film of Ru(0001) [P6<sub>3</sub>/mmc] on PbO(100) [Pbcm] by r2SCAN+rVV10 with HSE06 band edges (remark: this method failed a lab check: a barrier's change between two metals on one substrate) => electron barrier height 0.654 eV, hole barrier height 2.25 eV
Ga<sub>2</sub>Sr<sub>3</sub>O<sub>6</sub> (R3) by r²SCAN => calculated band gap E<sub>g</sub> 3.55 eV
Fd-3m ZrMo2(100) on P-43m Cu3VSe4(100) by r2SCAN+rVV10 (remark: this method failed a lab check: work of separation) => ideal work of separation (W<sub>sep</sub>) 2.56 J/m²
ZrNbAl6 (P4/mmm) by r2SCAN+rVV10 => work of adhesion to the MgO(001) surface from r2SCAN with the rVV10 van der Waals correction 0.71 J/m², interfacial energy with MgO(001) (r2SCAN+rVV10) 2.42 J/m², r2SCAN+rVV10 wetting ratio with MgO(001) 0.19
GaSe(0001) [P-6m2] with a K<sub>2</sub>Te(111) [Fm-3m] overlayer by r2SCAN+rVV10 => ideal work of separation (W<sub>sep</sub>) 0.183 J/m², shortest film–substrate distance 3.32 angstrom, interface dipole potential step ΔV -0.558 eV
MoSTe on Mo0.75W0.25Te2 by r2SCAN+rVV10 with HSE06 band edges (remark: this method failed a lab check: barrier for holes) => barrier height for holes going from Mo<sub>0.75</sub>W<sub>0.25</sub>Te<sub>2</sub> to MoSTe -0.217 eV
La<sub>2</sub>O<sub>2</sub>Se(0001) [P-3m1] with a PrMg(110) [Pm-3m] overlayer, coincidence cell 4 by r2SCAN+rVV10 (remark: this method failed a lab check: work of separation) => ideal work of separation (W<sub>sep</sub>) 0.969 J/m²
Pnma PtGe(101) on P63/mmc AuSn(0001) by r2SCAN+rVV10 => ideal work of separation (W<sub>sep</sub>) 1.88 J/m², shortest film–substrate distance 2.55 angstrom, contact potential difference (CPD) 0.657 eV
InOBr on GeSe by HSE06 with r2SCAN's spin-orbit shift => calculated E<sub>g</sub>(GeSe) 1.82 eV, calculated E<sub>g</sub>(InOBr) 3.65 eV
CuGaS<sub>2</sub>(110) [I-42d] with a ZnS(110) [F-43m] overlayer by r2SCAN+rVV10 => ideal work of separation (W<sub>sep</sub>) 1.34 J/m², shortest film–substrate distance 2.27 angstrom, interface dipole potential step ΔV -0.183 eV
K(110)/SrF<sub>2</sub>(111) (fluorite structure) by r2SCAN+rVV10 with HSE06 band edges => electron barrier height 1.40 eV
GaAs(110) [F-43m] with a Nd<sub>2</sub>O<sub>2</sub>S(01-11) [P-3m1] overlayer, coincidence cell 3 by r2SCAN+rVV10 => ideal work of separation (W<sub>sep</sub>) 0.491 J/m², shortest film–substrate distance 1.95 angstrom, interface dipole potential step ΔV -0.835 eV